Simulation summary

formula & space group & system & functional & remark & result \\
\hline
alpha-Al2O3 & R-3c & interstitial O, charge -2, atom: Al with 6 O at 1.78 to 2.09 Å, 3.9 Å from the defect & r2SCAN ΔSCF & such values missed their lab check, which had only other elements & ΔBE(Al 2p) vs. defect-free bulk -0.92 eV; Al 2p BE shift due to initial-state effects, relative to the perfect lattice -0.92 eV; final-state relaxation contribution to the Al 2p BE shift from the perfect-lattice value 0.00 eV \\
wurtzite AlN & P63mc & Ge on Al's site next to interstitial H, charge 0, atom: Al with 1 H at 1.80 Å and 4 N at 1.90 to 1.95 Å, 1.8 Å from the defect & HSE06 ΔSCF on r2SCAN geometries & such values missed their lab check, which had only other elements & ΔBE(Al 2p) vs. defect-free bulk -0.02 eV \\
amorphous Al2O3 on amorphous SiO2 & - & Al atom (bonded to 3 O at 1.77 to 1.78 Å and 1 Si at 2.39 Å; 1.6 Å from the defect's centre; 2.0 Å into the amorphous Al2O3 from the interface) at an O vacancy (charge 0; 0.6 Å into the amorphous Al2O3 from the interface) in a stack & PBEsol ΔSCF on HSE06 geometries & atoms' shifts narrowly missed their lab check; one small model of the interface; the frozen core made Al's shifts 12% off in test molecules & Al 2p binding energy shift with respect to the same atom without the defect -0.26 eV; initial-state part of the defect-induced Al 2p BE shift (same atom, with vs. without the defect) 0.14 eV; final-state (screening) contribution to the Al 2p binding energy shift relative to the same atom in the defect-free structure -0.40 eV \\